Task: estimate the rSCAN result for a GeSi4C(010) slab in Cm (7.2 Å film) (remark: doubtful: it includes the strain energy of another functional's geometry).
Answer: surface energy σ 1.4 J/m²

Q: What does MACE-MPA-0 (machine-learned potential) give for a face-centered cubic Zr(001) slab (11.2 Å film)?
A: The surface energy σ is 1.4 J/m².
In experiments on Zr (α (hcp), P63/mmc), the mean surface energy is 1.9 J/m².

Q: What does PBE give for a GeSiC2(11-20) slab in R3m (7.9 Å film) (remark: doubtful: it includes the strain energy of another functional's geometry)?
A: The surface energy σ is 1.8 J/m².

Q: What does r2SCAN give for a Ge2Sb2Se5(010) slab in Cm (11.2 Å film) (remark: doubtful: it includes the strain energy of another functional's geometry)?
A: The surface energy σ is 0.1 J/m².

Q: What does PBE give for a PdSeS(010) slab in P212121 (11.5 Å film) (remark: doubtful: it includes the strain energy of another functional's geometry)?
A: The surface energy σ is 0.5 J/m².

Q: What does PBE give for a double perovskite Ba2YNbO6(110) slab (6.0 Å film)?
A: The surface energy σ is 1.1 J/m².

Q: What does PBEsol give for the (11-20) surface of InGa4As5 in R3m (6.1 Å film)?
A: The surface energy σ is 0.7 J/m².

Task: estimate the r2SCAN+D3(BJ) result for a Ga3PSb2(100) slab in I-4m2 (8.5 Å film) (remark: doubtful: it includes the strain energy of another functional's geometry).
Answer: surface energy σ 0.7 J/m²